Meep, on r2SCAN run on telluropalladinite (Pd9Te4) finished: wire-grid polarizer extinction ratio at 365 nm = 23.0 dB, WGP transmittance at 365 nm = 65 %
Meep, on r2SCAN with the gap of HSE06 run on monoclinic AgTe3Tl (C2/c, #15) finished: wire-grid polarizer extinction ratio at 365 nm = 30.7 dB, WGP transmittance at 365 nm = 65 %
Meep, on r2SCAN run on orthorhombic BNiRh (Pnma, #62) finished: wire-grid polarizer extinction ratio at 365 nm = 29.7 dB, WGP transmittance at 365 nm = 65 %
Meep, on r2SCAN+U with the gap of HSE06 run on monoclinic MnO6Se2 (P21/c, #14) finished: wire-grid polarizer extinction ratio at 365 nm = 1.6 dB, WGP transmittance at 365 nm = 93 %
Meep, on r2SCAN run on tetragonal Mn2Pd9Sb (P4/mmm, #123) finished: wire-grid polarizer extinction ratio at 365 nm = 26.2 dB, WGP transmittance at 365 nm = 67 %
Meep, on r2SCAN+rVV10 run on CuTi4Se8 (C2/m) finished: wire-grid polarizer extinction ratio at 365 nm = 27.9 dB, WGP transmittance at 365 nm = 66 %
Meep, on r2SCAN run on cubic HgNiTm4 (F-43m, #216) finished: wire-grid polarizer extinction ratio at 365 nm = 22.0 dB, WGP transmittance at 365 nm = 66 %
Meep, on r2SCAN+U with the gap of HSE06 run on monoclinic Ba2ErO11V3 (P21/c, #14) finished: wire-grid polarizer extinction ratio at 365 nm = 0.0 dB, WGP transmittance at 365 nm = 96 %
Meep, on r2SCAN+rVV10 run on tetragonal Cu2KSe2 (I4/mmm, #139) finished: wire-grid polarizer extinction ratio at 365 nm = 4.1 dB, WGP transmittance at 365 nm = 88 %
Meep, on r2SCAN+rVV10 run on monoclinic Cd2CuInSe4 (Cm, #8) finished: wire-grid polarizer extinction ratio at 365 nm = 12.0 dB, WGP transmittance at 365 nm = 77 %
Meep, on r2SCAN run on monoclinic HfNTi2 (C2/m, #12) finished: wire-grid polarizer extinction ratio at 365 nm = 25.9 dB, WGP transmittance at 365 nm = 65 %
Meep, on r2SCAN run on tetragonal IrLa5Se4 (I4/mmm, #139) finished: wire-grid polarizer extinction ratio at 365 nm = 14.3 dB, WGP transmittance at 365 nm = 71 %
Meep, on r2SCAN+U with the gap of HSE06 run on Ruddlesden-Popper Sr3Cr2O7 (I4/mmm) finished: wire-grid polarizer extinction ratio at 365 nm = 6.2 dB, WGP transmittance at 365 nm = 83 %
Meep, on r2SCAN+U with the gap of HSE06 run on orthorhombic MgO5V2 (Cmcm, #63) finished: wire-grid polarizer extinction ratio at 365 nm = 0.0 dB, WGP transmittance at 365 nm = 96 %
Meep, on r2SCAN run on Tb4GeSi3 (Pmm2), gap: HSE06, wavelength: 365, period: 100, width: 30, height: 225 finished: wire-grid polarizer extinction ratio at 365 nm = 51.2 dB, WGP transmittance at 365 nm = 55 %
Meep, on r2SCAN run on rhombohedral Ho5Li3S8 (R-3m, #166) finished: wire-grid polarizer extinction ratio at 365 nm = 1.8 dB, WGP transmittance at 365 nm = 93 %
Meep, on r2SCAN with the gap of HSE06 run on trirutile O6Ta2V finished: wire-grid polarizer extinction ratio at 365 nm = 4.5 dB, WGP transmittance at 365 nm = 69 %
Meep, on r2SCAN run on spinel Co3O4, gap: own, wavelength: 365, period: 100, width: 30, height: 150 finished: wire-grid polarizer extinction ratio at 365 nm = 16.4 dB, WGP transmittance at 365 nm = 68 %
Meep, on r2SCAN run on tetragonal CuIn3Mg4 (P4/mmm, #123) finished: wire-grid polarizer extinction ratio at 365 nm = 25.7 dB, WGP transmittance at 365 nm = 81 %
Meep, on r2SCAN run on orthorhombic Al4Ba7Ge9 (Fmm2, #42) finished: wire-grid polarizer extinction ratio at 365 nm = 28.9 dB, WGP transmittance at 365 nm = 65 %
Meep, on r2SCAN+U with the gap of HSE06 run on triclinic B4Ni3O10Zn (P1, #1) finished: wire-grid polarizer extinction ratio at 365 nm = 0.0 dB, WGP transmittance at 365 nm = 96 %
Meep, on r2SCAN run on orthorhombic GeMn5 (Cmmm, #65) finished: wire-grid polarizer extinction ratio at 365 nm = 28.5 dB, WGP transmittance at 365 nm = 65 %
Meep, on r2SCAN+U with the gap of HSE06 run on tetragonal MgMnO4Ti (P4322, #95) finished: wire-grid polarizer extinction ratio at 365 nm = 4.4 dB, WGP transmittance at 365 nm = 85 %
Meep, on r2SCAN run on Fe2BiO (I41/amd) finished: wire-grid polarizer extinction ratio at 365 nm = 22.3 dB, WGP transmittance at 365 nm = 68 %
Meep, on r2SCAN with the gap of HSE06 run on monoclinic InO4Ru (P2/c, #13) finished: wire-grid polarizer extinction ratio at 365 nm = 13.0 dB, WGP transmittance at 365 nm = 72 %
Meep, on r2SCAN+U with the gap of HSE06 run on tetragonal Ba2CuO7Si2 (P-421m, #113) finished: wire-grid polarizer extinction ratio at 365 nm = 0.0 dB, WGP transmittance at 365 nm = 96 %
Meep, on r2SCAN+rVV10 with the gap of HSE06 run on InAlO2 (Pna21) finished: wire-grid polarizer extinction ratio at 365 nm = 21.5 dB, WGP transmittance at 365 nm = 69 %
Meep, on r2SCAN+rVV10 with the gap of HSE06 run on tetragonal AgAsIn2Te2 (I-4m2, #119) finished: wire-grid polarizer extinction ratio at 365 nm = 19.3 dB, WGP transmittance at 365 nm = 71 %
Meep, on r2SCAN run on orthorhombic As2MoTi (Pmc21, #26) finished: wire-grid polarizer extinction ratio at 365 nm = 33.9 dB, WGP transmittance at 365 nm = 64 %
Meep, on r2SCAN run on BaAuSi (P-6m2) finished: wire-grid polarizer extinction ratio at 365 nm = 12.6 dB, WGP transmittance at 365 nm = 65 %
Meep, on r2SCAN run on tetragonal GeNdPt (I41md, #109) finished: wire-grid polarizer extinction ratio at 365 nm = 22.3 dB, WGP transmittance at 365 nm = 67 %
Meep, on r2SCAN run on tetragonal Si3Sr2Zn5 (P4mm, #99) finished: wire-grid polarizer extinction ratio at 365 nm = 35.2 dB, WGP transmittance at 365 nm = 66 %